Calculated properties

According to ωB97M-V//r²SCAN+rVV10 with a CCSD(T) cluster correction, the reaction O-Si(nPr)Cl2* + H2O + H2O → O-Si(nPr)Cl(OH)* + HCl + H2O (co-reactant's ligand exchange; following O-H* + Si(nPr)Cl3 → O-Si(nPr)Cl2* + HCl; the grafted Si is bonded to one O of the surface) on α-cristobalite SiO2(101) with 4.9 Q3 silanols (single Si-OH) per nm² (cell cross-section 1.63 nm² parallel to the surface) (remark: not checked against measurements) has a ΔE_coads, both molecules before reaction, negative means bound of -1.09 eV, a reaction energy from separated reactants to separated products of -0.24 eV, a reaction energy excluding product desorption (separated reactants to adsorbed products) of -0.96 eV and an energy change on desorption of both gaseous reaction products of 0.72 eV.
At the HSE06-D3(BJ)//r²SCAN+rVV10 with a CCSD(T) cluster correction level, the etch step (*Si)(*SiH)2SiH + HF(g) + H2O(g) → (*SiH)2SiHF + *SiH + H2O(g) (HF breaking the Si-Si back bond, with H2O as the proton's relay) on hydrogen-terminated silicon (110) with one Si-H bond per top-layer atom (computational cell spanning 1.25 nm² in the surface plane) (remark: not checked against measurements) shows a combined adsorption energy E_ads of both molecules in the pre-reaction complex (negative if favourable) of -0.58 eV, a reaction energy from separated reactants to separated products of -0.56 eV, a final-state energy relative to the separated reactants (products still adsorbed) of -0.75 eV and an energy required to desorb the volatile reaction product of 0.20 eV.